Simulation summary

compound & space group & system & method & result \\
\hline
La$_{16}$Ni$_7$VO$_{24}$F$_{16}$ & P$\bar{1}$ & - & r2SCAN+U & shear modulus 49 GPa; Young's modulus 128 GPa \\
PtCu8 & I4/mmm & - & DFT (r2SCAN) & energy of formation -0.1 eV per atom \\
MnFeAl4 & P4/mmm & - & DFT (r2SCAN) & volume 13 Å³ per atom \\
lanthanum tantalate (LaTaO$_4$) & C2/c & - & HSEsol & energy of formation -3.4 eV per atom \\
alpha-aluminium fluoride & R$\bar{3}$c & - & DFT (r2SCAN) & shear modulus 71 GPa; Young's modulus 142 GPa \\
NaCu$_3$Ti$_4$O$_{12}$ & P$\bar{1}$ & (011)-oriented surface & DFT (r2SCAN) & adsorption energy of O by r2SCAN 2.60 eV; adsorption energy of OOH by r2SCAN 4.23 eV; adsorption energy of O less that of OOH by r2SCAN -1.63 eV \\
Na3Ba2Th3F18 & Im-3m & - & DD-r2SCANH with spin-orbit coupling & excess of the least direct gap over the band gap by DD-r2SCANH 0.03 eV \\
Cd2ZnBeS4 & Pc & - & DFT (r2SCAN) & net moment 0.0 μB per atom \\
Y$_4$CuZn$_3$ & Im$\bar{3}$m & - & DFT (r2SCAN) & density 5.76 g/cm³; energy above competing phases 14 meV/atom; cohesive energy 3.43 eV/atom; states at Fermi level 0.77 per eV per atom \\
Zr5Pd6Sn9 & Pnna & (001) surface & DFT (r2SCAN) & surface energy 0.5 J/m² \\
BeCN$_2$ & Cmc2$_1$ & (100)-oriented surface & DFT (r2SCAN) & surface energy 0.5 J/m² \\
Mg2ZnO3 & Immm & - & hybrid DFT (HSE06) & net moment 0.0 μB per atom \\